Calculated properties

With r2SCAN, we obtain for the beryllium–silicon complex (Be$_{B}$–Si$_{B}$) in h-BN (0 charge state, lattice parameters fixed at experimental values) (remark: such values missed their lab check, which had only other elements) an initial-state B 1s core-level binding-energy shift relative to the perfect crystal (single atom 2.3 Å from the defect center, lower value of the 2 inequivalent sites at that distance) of -0.49 eV, an initial-state chemical shift of the boron 1s binding energy, referenced to the perfect lattice, for the atom with the higher value of 2 distinct kinds lying 2.3 Å from the centre of the defect of -0.37 eV, a B 1s binding energy shift relative to defect-free bulk in the initial-state approximation (single atom 2.8 Å from the defect centre) of 1.00 eV, a B 1s binding energy shift relative to defect-free bulk in the initial-state approximation (single atom 3.3 Å from the defect centre) of -0.63 eV, a B 1s E$_{B}$(defective) − E$_{B}$(pristine), initial state only, single atom, 3rd highest value of 3 kinds of site at 3.4 Å from the defect centre of -0.72 eV and an initial-state B 1s BE shift vs. pristine bulk (2-atom average, 3.4 Å from defect center, 2nd highest value of 3 site types there) of 0.21 eV.